{"formula": "(100)-oriented Ga3MgPt surface", "sg": "I4mm", "case": "5.7 Å film", "xc": "HSE06", "remark": "doubtful", "work function φ [eV]": 3.9}
{"formula": "TaNbO5", "sg": "P2/m", "case": "neutral Nb interstitial, 28-atom cell", "xc": "SCAN", "remark": "doubtful: the moment doesn't fit the electron count, so bands are partly filled on this k-mesh", "net magnetic moment of the simulation cell (spin only) [μ_B]": 1.582, "largest atomic spin magnetic moment [μ_B]": 0.925}
{"formula": "Co3GaSc2", "sg": "R-3m", "case": "Zr_Sc defect, 1 in 8", "xc": "PBEsol", "D(E) averaged from about 0.4 eV below to about 0.4 eV above E_F [states/eV per atom]": 1.223}
{"formula": "half-Heusler GePtTi", "sg": "F-43m", "case": "Nb_Ti defect, 1 in 8", "xc": "r2SCAN", "unit-cell edge length a [Å]": 5.961, "⟨d_NN⟩ (dopant site, 4-fold coordination) [Å]": 2.587, "ΔV/V (per-atom volumes) [%]": 0.698}